Simulation summary

crystal & space group & system & functional & remark & result \\
\hline
orthorhombic CdSrBaAs$_{2}$ & Cmc2$_{1}$ & - & PET-OMat-S (machine-learned potential) & - & VRH shear modulus G 22.45 GPa; Young's modulus E in the Hill approximation 55.67 GPa; ν$_{VRH}$ 0.240; speed of sound (longitudinal, polycrystalline) 3.562 km s⁻¹; S-wave velocity of the polycrystalline material 2.084 km s⁻¹; Debye temperature from elastic constants 218.3 K \\
SrY2Te4 & P2/m & neutral Y vacancy (site 2 of 2), 28-atom cell, from the pure elements & mBEEF & doubtful: it includes the strain energy of another functional's geometry & formation energy E$_{f}$ 7.0 eV \\
cubic Mn$_{12}$Si$_{3}$Ge & Pm-3m & - & PBEsol & doubtful & net magnetic moment μ 0.3 μ_B/atom \\
Y-Mn-Pt-Ga compound Y$_2$MnPt$_3$Ga$_4$ & P$\bar{4}$m2 & neutral yttrium vacancy defect (v$_{\mathrm{Y}}$), 30-atom cell & PBEsol+DMFT & - & maximum PM-phase persistent d-shell moment 3.273 μB; maximum instantaneous local moment of a d shell 3.478 μB \\
rhombohedral RuLaBa$_{2}$O$_{6}$ & R-3 & W on the Ba site, 1 in 8 & r2SCAN & not the ground state & M$_{tot}$ per cell 8 μB; highest spin moment of any atom 1.242 μB \\
hexagonal BiInTi$_{4}$N$_{2}$ & P-6m2 & P on the N site, 1 in 8 & r2SCAN & - & substitution energy 1.9 eV \\
Rb2GeClI2Br & Immm & - & vdW-DF2 & - & bulk modulus K 16 GPa \\
Mn5Ge & - & (100) film, about 7 Å thick, with Fe for the outermost Mn & PBEsol & doubtful & net magnetic moment μ 1.1 μ_B/atom \\
MoPt & P4/mmm & (101) surface, 9.0 Å film & LDA (VWN) & - & near-Fermi-level density of states (DOS, window half-width ≈ 0.2 eV) 1.010 states/eV per atom \\
tetragonal InCuCl$_{4}$ & I-4 & neutral In-on-Cu antisite, 30-atom cell & WC & - & calculated largest energy gap near the Fermi level 1.344 eV; calculated highest occupied to lowest unoccupied eigenvalue gap 1.344 eV \\
rhombohedral CuNi & R-3m & - & HSE06 & - & near-Fermi-level density of states (DOS, window half-width ≈ 0.2 eV) 0.424 states/eV per atom; degree of spin polarisation around E$_{F}$ -49.40 %; highest spin moment of any atom 0.901 μB \\
CaCdPH & P63mc & neutral Cd vacancy, 32-atom cell & HSE06 & doubtful: the moment doesn't fit the electron count, so bands are partly filled on this k-mesh & calculated largest energy gap near the Fermi level 1.470 eV; calculated highest occupied to lowest unoccupied eigenvalue gap 0.000 eV; M$_{tot}$ per cell 0.750 μB; highest spin moment of any atom 0.271 μB \\